At the r2SCAN meta-GGA level, Ca$_{11}$B$_{16}$ (calcium boride) in P4/mmm (spin polarisation off) shows a cell volume per atom of 19 Å^3/atom.

At the r2SCAN meta-GGA level, YNiAs (yttrium nickel arsenide) in P6$_3$/mmc shows a bulk elastic modulus of 118 GPa.

At the diffusion Monte Carlo on cohesion (with LDA's fixed nodes) level, Br$_3$CCs$_4$N in R3m shows a cohesive energy E$_{coh}$ from diffusion quantum Monte Carlo of 3.73 eV atom⁻¹.

According to r²SCAN+rVV10, O$_5$RuSi in C2/m has a magnetization M of 0.0 μB per atom.

At the r²SCAN+rVV10 level, InAlSe$_3$ (indium aluminum selenide) in P6$_1$ shows a magnetization M of 0.0 μB per atom.

At the r2SCAN meta-GGA level, inverse Heusler CoCr$_2$Ga shows a maximum local magnetic moment of 2.90 μ_B, a magnetization of 0.03 T, an absolute spin polarisation at the Fermi level of 76 % and a ferromagnetic stabilization energy relative to the lowest competing magnetic order of -294 meV per magnetic atom. As measured, CoCr2Ga (phase not stated) has a saturation magnetisation of 0.0528 T (possibly incomplete atomic order).

According to r²SCAN+rVV10, NbVS$_4$ (niobium vanadium sulfide) in Pmma has a formation energy per atom of -1.1 eV atom⁻¹.

According to r²SCAN+U, Ge$_2$O$_6$Ti in Pbcn has a modulus of rigidity of 129 GPa and an E of 331 GPa.

According to r²SCAN+U, DyCrTeO6 in P-31c (remark: 4f moments left out) has a maximum local magnetic moment of 2.43 μ_B, a magnetization of 0.00 T and a ferromagnetic stabilization energy relative to the lowest competing magnetic order of -5 meV per magnetic atom.

According to r²SCAN+rVV10, Mg2NiSn in F-43m has a formation energy per atom of 0.0 eV atom⁻¹.

According to r²SCAN+U, quadruple perovskite Cu$_3$Fe$_4$O$_{12}$Sm (remark: 4f moments left out) has a maximum local magnetic moment of 3.91 μ_B, a magnetization of 0.00 T and a ferromagnetic stabilization energy relative to the lowest competing magnetic order of -196 meV per magnetic atom.

At the G0W0 with spin-orbit coupling level, As2Te3 in P63 shows a calculated band gap of 1.4 eV. In experiments on As2Te3 (C2/m), the band gap is 1.0 eV (298 K).

According to r2SCAN meta-GGA, OSTe in P-1 has a magnetization M of 0.0 μB per atom.

According to r2SCAN meta-GGA, Al$_3$Sn$_2$F$_{17}$ (aluminum tin fluoride) in Cm has an average discharge voltage to a 1.5 V cutoff vs. Li metal of 3.15 V, a gravimetric Li capacity (1.5 V lower cut-off) of 334 mAh/g and a volume change on Li uptake down to 1.5 V of 11 %.

According to r²SCAN+rVV10, Zn$_{10}$Be$_3$Te$_{13}$ (zinc beryllium telluride) in R3 has a magnetization M of 0.0 μB per atom.

At the r2SCAN meta-GGA level, the (210) facet of MnFe$_2$ intermetallic in Fd-3m shows a surface energy γ of 2.2 J/m^2.

According to r²SCAN+rVV10, Zr$_2$AlSb$_2$ (zirconium aluminum antimonide) in P1 has a formation energy per atom of -0.7 eV atom⁻¹.

According to r²SCAN+rVV10, Y$_2$Co$_2$Se$_5$ (yttrium cobalt selenide) in P-4m2 has a formation energy per atom of -1.3 eV atom⁻¹.

According to r2SCAN meta-GGA, the (331) facet of Ni$_2$FeSn intermetallic in Fm-3m has a work function Φ of 4.3 eV.

According to r²SCAN+D4, BiSe2 in C2/m has a cell volume per atom of 30 Å^3/atom.

At the HSEsol level, monoclinic RbLi3TiS4 in P21/m shows a calculated band gap of 3.5 eV.

At the r²SCAN+rVV10 level, PbZr3O2 in P63/mmc shows a cell volume per atom of 16 Å^3/atom.

According to r²SCAN+rVV10, YZn$_3$GaBi$_4$ intermetallic in P-3 has a cell volume per atom of 26 Å^3/atom.

According to HSE06 hybrid DFT, Y$_2$MnFeO$_6$ (yttrium manganese iron oxide) in P2$_1$/c has a calculated min. direct gap of 2.23 eV and a calculated band gap including spin-orbit coupling of 2.21 eV.